Crystal & Symmetry & System & Functional & Remark & Result \\
\hline
Ge & - & B interstitial defect, q = -1 & r2SCAN + T-matrix & not checked against measurements; rough, as its electronic state depends on the k-points & lowest resonant phonon-scattering frequency (sharp or broad, from the scattering phase shifts) 1.6 THz \\
α-Ga$_2$O$_3$ (R-3c) with F/(F+O) = 4.17% (2.6×10²¹ cm⁻³) & - & periodic neutral impurities, r2SCAN lattice of the undoped host, spin-orbit coupling neglected & DFT (r2SCAN) & the same calculation in HSE06 missed its lab check & calculated change in the band gap on doping (between the host-like band edges) -0.122 eV \\
RhSi & Pnma & interstitial Mg diffusion, short axis b, intermediate axis a, long axis c & RPBE on r2SCAN geometries & not checked against measurements & migration barrier (along [010]) 0.65 eV; migration barrier (within the (100) plane) 0.92 eV; migration barrier (in all three dimensions) 1.49 eV; solution energy at the highest saddle (against bulk Mg) 3.36 eV; energy of the true interstitial above the lowest form, where it takes a host atom's site 0.08 eV; migration barrier as a true interstitial, never resting on a host atom's site 0.83 eV \\
amorphous InGaZnO_x (In/Ga/Zn molar ratio 2/3/1) & - & In atom (neighbours O at 2.10, 2.10, 2.13 and 2.17 Å; nearest metal In at 3.25 Å; 2.25 Å from the defect) with the most spin in its sphere at an O vacancy holding one H (charge 0; as H on metal; the missing O was bonded to 2 In and 2 Ga; nearest metals Ga at 2.0 Å, In at 2.1 Å, Ga at 2.2 Å, In at 2.2 Å and Zn at 3.4 Å) & HSE06 on r2SCAN geometries & a learned potential made the glass; it may ionize in a larger cell; this form is never the stable one in HSE06 & net s spin on the atom (in its PAW sphere) 0.142 electrons; net p spin on the atom (in its PAW sphere) 0.069 electrons; net d spin on the atom (in its PAW sphere) 0.008 electrons \\
Be at the Σ9 symmetric tilt boundary with GB plane (114) and tilt axis [1-10] in bcc Mo & - & minimum-energy interstitial configuration, one solute per 0.84 nm² & DFT (r2SCAN) & this method missed its lab check & segregation energy from a substitutional site in bulk Mo (negative if bound) -1.02 eV \\
alpha-Al2O3 & R-3c & Cr on Al's site, charge +2, spin 1/2, about C1 symmetry, nucleus: O with 1 Cr at 1.82 Å and 3 Al at 1.92 to 2.07 Å, 1.82 Å from the atom with the most spin & DD-PBE0 on HSE06 geometries & - & isotropic ¹⁷O hyperfine coupling a -0.63 MHz; axial ¹⁷O hyperfine coupling b (A∥ = a + 2b) -11.2 MHz; net spin on the atom (in its Voronoi cell) 0.023 electrons \\
zincblende Ge$_{0.5}$Si$_{0.5}$ & - & N interstitial defect, modeled as ordered, q = +1 defects at 1E20/cm³, no phonon scattering by electrons or holes & HSE06 (partly with r2SCAN force constants) + T-matrix and Boltzmann transport & the same calculation in r2SCAN missed its lab check on dopants that give free carriers; rough, as its electronic state depends on the k-points; the real, disordered material conducts heat much less well & mean phonon-defect scattering rate (0.5 THz) 0.054 ns⁻¹; mean phonon-defect scattering rate (1 THz) 1.4 ns⁻¹; mean phonon-defect scattering rate (1.5 THz) 37 ns⁻¹; mean phonon-defect scattering rate (2 THz) 59 ns⁻¹; mean phonon-defect scattering rate (3 THz) 66 ns⁻¹; mean phonon-defect scattering rate (4 THz) 61 ns⁻¹ \\
zinc-blende ZnS & F-43m & P on S's site, net spin 0 μB at charge +1 and 1 μB at charge 0 & DD-r2SCAN & a lower electronic state was found; such values missed their lab check & vertical emission energy if radiative (electron capture at charge +1) 0.39 eV; vertical photoionization energy (hole release from charge +1) 3.54 eV \\
bulk SnF4 & I4/mmm & etch reaction SnF4(s) + 2 NMe3(g) → SnF4(NMe3)2(g) & r2SCAN+rVV10 & - & overall reaction energy per atom removed -0.94 eV \\
Pd-site Zn in amorphous Pd$_{80}$Si$_{20}$ & - & average over sites & PBEsol on r2SCAN geometries & not checked against measurements; a learned potential made the glass & substitution energy (against bulk Zn and bulk Pd) -0.14 eV \\
parallel bilayer MoGe$_2$N$_4$ sliding AbBcBbA BcCaCcB → AbBcBbA CaAbAaC (sites lettered from the bottom, anions in capitals) & - & site letters run upward through the stack, cations lowercase and anions uppercase & optB86b-vdW & not checked against measurements & lattice constant (fixed at the lone layer's) 3.007 Å; change in the electrostatic potential step (vacuum above minus below) -225.1 mV; switchable 2D polarization (half the magnitude of the change in the vertical dipole per area) 0.997 pC/m; peak interlayer shear stress 549 MPa; 2D elastic constant C11 of one layer 446.3 N/m; 2D elastic constant C12 of one layer 141.1 N/m \\
ordered GeSe$_{0.75}$S$_{0.25}$ & P-1 & Si atom occupying a S lattice site, alloy with ordered site occupancies & r2SCAN+rVV10 & - & Bader charge of the Si atom (defect charge +2) 0.65 e; Bader charge of the Si atom (defect charge 0) 0.20 e; Bader charge of the Si atom (defect charge -2) -0.12 e \\
anionic OH⁻ cleavage of the Si–O bond in Si(CH$_3$)$_2$–O of the cyclic organosilicate low-k model Si(CH$_3$)$_2$O(SiH$_2$O), aqueous & - & direct reaction in 1 M etchant without forming an adduct, 3 extra explicit solvent waters & ωB97M-V/SMD//B3LYP-D4 & this method missed its lab check; the change with temperature is unreliable & Gibbs energy barrier at 80 °C (largest rise from the reactants or any minimum reached first) 46.8 kJ/mol; log10 of the Eyring rate per bond in s⁻¹ (80 °C, 1 mol/L of etchant) 5.9 \\
CaMgSi$_2$O$_6$ with an amorphous structure & - & reaction Si-O + NH3 → Si-NH2 + H-O of one molecule with one Si-O bond, attack on the Si of one SiO4 unit, at a 1.65 Å bond selected for a low-lying product, leaving O shared by 1 Si and 2 Mg at 113° and 125° to that bond & r2SCAN+rVV10 & a learned potential made the glass & zero-point correction to the transition-state energy (relative to the free gas and the empty glass) 0.09 eV \\
t-Hf$_{0.25}$Zr$_{0.75}$O$_2$:La (P42/nmc) with 6.25% La on the cation sublattice and 1.56% charge-compensating V_O on the O sublattice & - & cell and ions relaxed to zero stress, single Zr$_{23}$Hf$_7$La$_2$O$_{63}$ SQS cell & HSE06 on r2SCAN+rVV10 geometries & not checked against measurements & highest filled level relative to the polar Pca21 phase's (aligned at the anions) -0.07 eV; lowest empty level relative to the polar Pca21 phase's (aligned at the anions) 0.50 eV \\
clean Pd(111) & - & W atom (in Cl4W; bonded to 4 Cl, and to 4 Pd of the surface) of the adsorbed product of the step WCl5 → WCl4* + Cl*, surface coverage 0.95 nm⁻² & RPBE ΔSCF on r2SCAN+rVV10 geometries & not checked against measurements; the product may have lower forms; less sure for a transition metal in a compound & core-level W 4f7/2 binding-energy shift (relative to W bonded to 6 F in gaseous WF6, after adding the adsorbate-free surface's work function) -7.48 eV \\
GaP & - & O–Si complex ($\mathrm{O_{P}}$–$\mathrm{Si_{Ga}}$), charge +1, spin 1/2, about Cs symmetry, nucleus: Ga with 3 P at 2.33 to 2.36 Å, with the most spin, mean of 2 alike & r2SCAN on HSE06 geometries & this charge is never the stable one; the isotropic part lacks core polarization; in a test radical the isotropic part was over 25% off the all-electron value & isotropic ⁶⁹Ga hyperfine coupling a 605 MHz; axial ⁶⁹Ga hyperfine coupling b (A∥ = a + 2b) 53.7 MHz \\
clean Cu(111) & - & C atom (in C2H6N; bonded to 3 H and N; one of 2 alike) of the adsorbed product of the step Ta(NMe2)5 → Ta(NMe2)4* + NMe2*, surface coverage 1.14 nm⁻² & RPBE ΔSCF on r2SCAN+rVV10 geometries & its lab check passed, but had no case like this; the product may have lower forms; the hole is probably overscreened in this small cell & core-level C 1s binding energy (from the Fermi level, calibrated to one measured line) 285.31 eV \\
monoclinic HfO$_2$ & - & Si–Si complex ($\mathrm{Si_{Hf}}$–$\mathrm{Si_{Hf}}$), spin-polarized, total moment 0 μB at charge state -2 and 1 μB at charge state -3, not the lowest-energy structure but a metastable one at charge state -2 & hybrid DFT (HSE06) & one charge is never the lowest (negative U); the pair isn't bound at some charges & transition level above valence band (-2/-3) 5.47 eV; transition level below conduction band (-2/-3) 0.25 eV \\
gaseous P(vinyl) & - & name: vinylphosphorus & G0W0@ωB97X-D3(BJ)//ωB97X-D3(BJ) & - & binding energy of occupied level 1 (counted from the highest, with levels of like energy grouped) 9.6 eV; binding energy of occupied level 2 (counted from the highest, with levels of like energy grouped) 10.2 eV; binding energy of occupied level 3 (counted from the highest, with levels of like energy grouped) 11.5 eV; binding energy of occupied level 4 (counted from the highest, with levels of like energy grouped) 14.7 eV; binding energy of occupied level 5 (counted from the highest, with levels of like energy grouped) 15.2 eV; binding energy of occupied level 6 (counted from the highest, with levels of like energy grouped) 18.0 eV \\
CH$_3$CH$_2$OH* dissociation to CH$_3$CH$_2$O* + H* on C$_2$H$_5$/Ru(0001) with 4.9 C$_2$H$_5$ species/nm² & - & slab area 1.02 × 10⁻¹⁴ cm² per cell & rev-vdW-DF2 & this method missed its lab check on clean surfaces' barriers; the layer has a lower arrangement that the search missed; the layer rearranges into a lower form than its reference; the search may have missed a lower arrangement of the layer & activation barrier from the adsorbed reactant 0.46 eV; reverse activation barrier from the separately adsorbed products 0.93 eV; energy of the transition state less that on the clean surface, both relative to the gas -0.05 eV \\
β-Si$_3$N$_4$ (0001) facet functionalized with NH$_2$ at 6.0/nm² and NH at 6.0/nm² & - & intact adsorbed SiPh(OMe)3, surface coverage 0.67 nm⁻² & r2SCAN on r2SCAN+rVV10 geometries & - & shift of the vacuum level by the adsorbate (relative to the adsorbate-free surface) -0.19 eV \\
α-quartz SiO$_2$ & - & Al–H complex ($\mathrm{Al_{Si}}$–$\mathrm{H_{i}}$), most stable configuration of each charge state & hybrid DFT (HSE06) & not checked against measurements & relaxation volume (charge 0) 12.4 Å³; slope of the formation energy with tensile biaxial strain in the (001) plane (charge 0) -52 meV/%; slope of the formation energy with tensile strain under uniaxial stress along [100] (charge 0, minimum over orientations) -40 meV/%; slope of the formation energy with tensile strain under uniaxial stress along [100] (charge 0, maximum over orientations) -10 meV/% \\
alpha-quartz GeO$_2$ & - & F–Hf complex ($\mathrm{F_{O}}$–$\mathrm{Hf_{Ge}}$), charge 0, spin 1/2, about C1 symmetry, nucleus: O with 2 Ge at 1.74 to 1.75 Å, 1.75 Å from the atom with the most spin & hybrid DFT (HSE06) & this charge is never the stable one & isotropic ¹⁷O hyperfine coupling a -33.3 MHz; axial ¹⁷O hyperfine coupling b (A∥ = a + 2b) -14.3 MHz; quadrupole coupling eQVzz/h of ¹⁷O -7.56 MHz; field-gradient asymmetry η 0.62; net spin on the atom (in its Voronoi cell) 0.080 electrons; net s spin on the atom (in its PAW sphere) 0.004 electrons \\
an extra Ni atom in amorphous SiOₓ with x = 1.5 & - & charge -1, Fermi level at mid-gap, mean over cells' lowest sites & DFT (r2SCAN) & not checked against measurements; the glass is a bond-switching model & solution energy (against bulk Ni) 2.40 eV; solution energy (against a free Ni atom) -2.19 eV \\
amorphous oxide of In and Ga in the atomic ratio 3:1 & - & Ga atom (bonded to 4 O; to 6 O without the defect; 2.07 Å from the defect) at an O vacancy (charge +2; the missing O was bonded to 2 In and 1 Ga; nearest metals Ga at 2.1 Å, In at 2.5 Å, In at 2.7 Å, In at 3.1 Å and In at 3.2 Å) & HSE06 on r2SCAN geometries & such values missed their lab check; a learned potential made the glass & quadrupole coupling C_Q of ⁷¹Ga 18.2 MHz \\
isolated h-BN monolayer & - & one impact of a neutral 25 eV Ar atom, normal incidence, on a line 0.71 Å from B and 0.73 Å from N, both at the top, slab at 0 K, depth measured down from the highest host atom, negative above it & r2SCAN molecular dynamics & one trajectory, not a mean & kinetic energy of the projectile (at 1.2 fs) 25.03 eV; kinetic energy of the projectile (at 7.1 fs) 24.83 eV; kinetic energy of the projectile (at 13 fs) 23.06 eV; kinetic energy of the projectile (at 20.4 fs) 13.52 eV; kinetic energy of the projectile (at 24.6 fs) 6.35 eV; kinetic energy of the projectile (at 42.6 fs) 0.12 eV \\
tetragonal TiPbO$_3$ & - & vanadium atom occupying a Pb lattice site & DD-RSH-CAM & less sure for a partly filled d or f shell; this method missed its lab check & transition level above valence band (+3/+1) 0.92 eV; transition level below conduction band (+3/+1) 2.94 eV; transition level above valence band (+1/0) 2.65 eV; transition level below conduction band (+1/0) 1.21 eV; transition level above valence band (0/-1) 2.99 eV; transition level below conduction band (0/-1) 0.87 eV \\
metathesis reaction SiHCl$_3$ + Ga(CH$_3$)$_3$ → SiCl$_3$CH$_3$ + GaH(CH$_3$)$_2$ in the gas phase & - & - & ωB97X-D3(BJ) & - & reaction entropy at 298 K and 1 bar -4.3 J/(mol K); zero-point contribution to the reaction enthalpy -1.3 kJ/mol \\
otherwise unpassivated Si(001)-2×1 surface & - & band of the Si-H stretch of SiH bonded to two Ge and Si (one mode per cell) at the reacting site after the step SiH2* → SiH* + H* (bridging neighbouring atoms of two dimers in one row (Ge and Ge)), computational cell 2.4 nm² in area & r2SCAN+rVV10 & the product may have lower forms & harmonic wavenumber 2083 cm-1; anharmonic wavenumber (Morse estimate) 1997 cm-1; harmonic wavenumber with D in place of H 1499 cm-1 \\
SiF$_2$I$_2$ adsorbed on Si-terminated ZrSi$_2$(021) (c < a < b) & - & - & r2SCAN+rVV10//rev-vdW-DF2 & the same calculation in rev-vdW-DF2 missed its lab check on binding energies; some starts fell apart, so it may be short-lived & harmonic free energy of adsorption at 10 Pa (200 °C) 0.74 eV; harmonic free energy of adsorption at 10 Pa (300 °C) 1.00 eV; harmonic free energy of adsorption at 10 Pa (400 °C) 1.25 eV \\
Zn4SeS3 & P-43m & Cl on Se's site, an ordered alloy, in the growth that favours it most, with chemical potentials relative to the elements of -2.07 eV for Cl and -1.7 eV for Se & r2SCAN with HSE06 band edges & not checked against measurements & formation energy with Fermi level at valence band top (charge +1) -1.32 eV; formation energy with Fermi level at valence band top (charge -1) 4.84 eV; formation energy with Fermi level in mid gap 0.19 eV \\